Computed values

Q: What does DFT (LDA) give for TaRhAuMn (I-4m2) (remark: doubtful: it includes the strain energy of another functional's geometry)?
A: The E$_{form}$ is -0.17 eV atom⁻¹.

Q: What does DFT-HSE06 give for PdAgCu (P3m1)?
A: The E$_{form}$ is -0.07 eV atom⁻¹.

Q: What does DFT-r2SCAN give for PdHfGeSi (Pmn2$_{1}$, no. 31)?
A: The E$_{form}$ is -0.41 eV atom⁻¹.

Q: What does PET-OMAD-S (machine-learned potential) give for Ga$_{2}$IrCu (Fm$\bar{3}$m, no. 225)?
A: The E$_{form}$ is -0.20 eV atom⁻¹.

Q: What does SCAN+rVV10 give for CuAu-ordered copper aluminum disulfide?
A: The E$_{form}$ is -1.01 eV atom⁻¹.

Task: estimate the MACE-MPA-0 (machine-learned potential) result for InTl$_{2}$ScCl$_{6}$ (R3, no. 146).
Answer: E$_{form}$ -1.56 eV atom⁻¹

Task: estimate the DFT-HSE06 result for Rh$_{2}$CoY$_{2}$Ge (C2/m, no. 12).
Answer: E$_{form}$ -0.74 eV atom⁻¹

Q: What does DFT-PBEsol give for Zn$_{2}$Sr$_{2}$O$_{2}$SeTe (P3m1, no. 156)?
A: The E$_{form}$ is -1.73 eV atom⁻¹.

Task: estimate the DFT-r2SCAN result for PbSnTl$_{2}$S$_{3}$ (Cm, no. 8).
Answer: E$_{form}$ -0.52 eV atom⁻¹

Q: What does optB88-vdW give for La2Rh3Ge (R-3m) (remark: doubtful: it includes the strain energy of another functional's geometry)?
A: The E$_{form}$ is -0.84 eV atom⁻¹.

Task: estimate the DFT (LDA) result for NiPdLaP$_{2}$ (I$\bar{4}$m2, no. 119).
Answer: E$_{form}$ -1.05 eV atom⁻¹

Task: estimate the DFT (LDA) result for HfAg$_{2}$Br$_{6}$ (P$\bar{3}$1m, no. 162).
Answer: E$_{form}$ -1.16 eV atom⁻¹

Q: What does DFT-r2SCAN give for RhCu4Al5 (P4/mmm)?
A: The E$_{form}$ is -0.39 eV atom⁻¹.

Task: estimate the DFT-HSE06 result for In2MnZnF6 (Fm-3m).
Answer: E$_{form}$ -2.25 eV atom⁻¹

Q: What does DFT (LDA) give for ZnNi$_{2}$Sc$_{3}$ (P4/mmm, no. 123)?
A: The E$_{form}$ is -0.48 eV atom⁻¹.

Task: estimate the SevenNet-l3i5 (machine-learned potential) result for GaAl$_{2}$Co$_{2}$Ir (I4/mmm, no. 139).
Answer: E$_{form}$ -0.58 eV atom⁻¹

Q: What does PET-OMat-S (machine-learned potential) give for Ca$_{5}$Sr$_{3}$N$_{4}$Se (Cm, no. 8)?
A: The E$_{form}$ is -0.87 eV atom⁻¹.

Q: What does DFT-PBEsol give for Mo$_{3}$WNb (Cmcm, no. 63) (remark: doubtful: it relaxed to a cell whose proportions differ from the given one's by over 8%)?
A: The E$_{form}$ is -0.09 eV atom⁻¹.

Task: estimate the DFT (LDA) result for PtNi$_{2}$Ba$_{2}$ (P$\bar{3}$m1, no. 164).
Answer: E$_{form}$ -0.32 eV atom⁻¹

Task: estimate the rVV10 result for Y$_{2}$H$_{2}$Te$_{3}$Se (Pm, no. 6).
Answer: E$_{form}$ -0.85 eV atom⁻¹

Task: estimate the DFT-PBEsol result for In$_{3}$Ge (I4/mmm, no. 139).
Answer: E$_{form}$ 0.10 eV atom⁻¹

Task: estimate the r2SCAN+rVV10 result for Zn4S3Te (Pmm2).
Answer: E$_{form}$ -0.64 eV atom⁻¹

In the lab, Sc2O3 (C-type (bcc), Ia-3) shows a formation enthalpy of -1909 kJ/mol, or -3.957 eV/atom (298.15 K).
Task: estimate the DFT-r2SCAN result for scandium oxide (Sc$_{2}$O$_{3}$) (P6$_{3}$/mmc, no. 194).
Answer: E$_{form}$ -3.74 eV atom⁻¹

Task: estimate the vdW-DF3-opt2 result for SnPt4S3Se7 (P3m1).
Answer: E$_{form}$ -0.40 eV atom⁻¹